Computed values

Within GGA-PBEsol, the (110) surface of L10 NiFe (P4/mmm) (7.0 Å film) is found to have a mean distance to the nearest neighbour of 2.431 Å, a distance between the film's outermost nuclei of 5.204 Å and a shortest distance between two atoms of 2.424 Å.
Within r²SCAN, an In-on-Al substitution in D03 Fe3Al (1 in 8) is found to have a net spin moment of the cell of 57.03 μB and a largest spin moment on one atom of 2.547 μB.
Within WC, orthorhombic NiGe (Pnma) is found to have a density of states within about 0.2 eV of the Fermi level of 0.312 states/eV per atom.
F substituting for O in CuO (P42/mmc) (1 in 16) was studied in SevenNet-l3i5 (machine-learned potential), where its substitution energy equals -0.73 eV.